Computed values

| Formula | Space group | System | Theory | Remark | Result |
|---|---|---|---|---|---|
| Hf<sub>4</sub>C<sub>3</sub>N | Cmmm | - | PET-OMAD-S (machine-learned potential) | - | min. optical phonon freq. at Γ (imag. as negative) 118.4 cm^-1 |
| Mg<sub>2</sub>SSe | R3m | - | WC | doubtful: it includes the strain energy of another functional's geometry | energy per atom referenced to the P-4m2 atomic arrangement 1.783 meV atom⁻¹ |
| Al<sub>2</sub>PAs | R3m | -1.5% uniaxial strain along [11-20] | mBJ | - | calculated band gap 2.00 eV |
| Cs<sub>2</sub>Au<sub>2</sub>Br<sub>5</sub>Cl | Fmm2 | - | PBEsol | doubtful: it includes the strain energy of another functional's geometry | formation energy from the elements -1.02 eV/atom |